Computed values

- C11b MoGe2, La substituting for Mo, 1 out of 9: MACE-MPA-0 (machine-learned potential) substitution energy 1.31 eV
- Cu2CaAs2 (Cmme, orthorhombic), Co substituting for Cu (5-fold site), 1 out of 12: r2SCAN meta-GGA substitution energy -0.10 eV
- MgBaF4 (Cmcm, orthorhombic), Cu substituting for Mg, 1 out of 4: GGA-PBEsol substitution energy 6.17 eV
- Bi2Sb4Te9 (P3m1, trigonal), Pb substituting for Sb (site 2 of 4), 1 out of 12: HSE06+D3(BJ) substitution energy -0.30 eV
- Ti2CaO4 (Cmcm, orthorhombic), Li substituting for Ti, 1 out of 12: SG4 (remark: doubtful: it includes the strain energy of another functional's geometry) substitution energy 0.04 eV
- SbSeCl (P63mc, hexagonal), Br substituting for Se, 1 out of 18: r²SCAN+D3(BJ) (remark: doubtful) substitution energy 0.12 eV
- TaZr2HfSe8 (P2/m, monoclinic), Sb substituting for Se (site 3 of 4), 1 out of 16: rVV10 (remark: doubtful) substitution energy 1.59 eV
- Ta2Si (I4/mcm, tetragonal), Zn substituting for Si, 1 out of 8: r²SCAN+SOC substitution energy 1.51 eV
- In7Pd3 (Im-3m, cubic), Bi substituting for Pd, 1 out of 12: MACE-MPA-0 (machine-learned potential) substitution energy 2.09 eV
- MoO2Cl2, N substituting for O (site 2 of 2) in a sheet, 1 in 8: r²SCAN+rVV10 (remark: doubtful: it includes the strain energy of another functional's geometry) substitution energy 4.62 eV
- AlAuY (Pnma, orthorhombic), Ga substituting for Au, 1 out of 8: GGA-PBEsol substitution energy 0.64 eV
- Rh8Pt3 (C2/m), Au substituting for Rh (site 1 of 4), 1 in 24: GGA-PBEsol substitution energy 0.62 eV